Crystal	Symmetry	Case	Method	Remark	Result
Cu2Ni (100) surface	No. 71	3.7-Å-thick slab	GGA-PBEsol	-	average nearest-neighbor distance 2.388 Å; slab thickness between the outermost nuclei 2.410 Å; shortest interatomic distance 2.255 Å
ordered PbSe0.8Te0.2 (110) surface	No. 12	8.2-Å-thick slab	GGA-PBEsol	-	surface energy σ 0.43 J m⁻²
NbS3SeW	No. 8	2D slab, 2-layer slab	PBE+D3(BJ)	-	calculated electronic band gap 0.00 eV
Ga6P5N	P31m	-	GGA-PBE	-	me* 0.11 m_e
Al2Ga4P5Sb	No. 1	point defect V_{P}^0 (site 4 of 5), 24-atom supercell, referenced to the pure elements	PW91	doubtful: it includes the strain energy of another functional's geometry	formation energy 2.56 eV
CuAl3	P4/mmm	(110) surface, 9.8 Å film	GGA-PBEsol	doubtful: the k-mesh, or the interpolation on it, may be too coarse	near-Fermi-level density of states (DOS, window half-width ≈ 0.2 eV) 0.412 states/eV per atom
ordered In0.5Ga0.5S	No. 31	-	GGA-PBEsol	-	bulk modulus B 35 GPa
CHf2Sn MAX phase	-	point defect O_{C}, on 1 of 8 sublattice sites	AM05	-	near-Fermi-level density of states (DOS, window half-width ≈ 0.4 eV) 0.349 states/eV per atom
In2GaAs3	-	(11-20) film, about 11 Å thick ({110} on the underlying cubic axes), with Sb for the outermost As	r²SCAN+D4	-	IP 5.03 eV
CsCl-type CoTi (110) surface	-	8.4-Å-thick slab	vdW-DF	doubtful: it includes the strain energy of another functional's geometry	surface energy σ 1.83 J m⁻²
CGeSi2 (11-20) surface	No. 156	5.2-Å-thick slab	PET-OMAD-S (machine-learned potential)	-	surface energy σ 0.83 J m⁻²
Br6CaCs2Zn	No. 225	-	HSE06@PBE	-	calculated electronic band gap 3.66 eV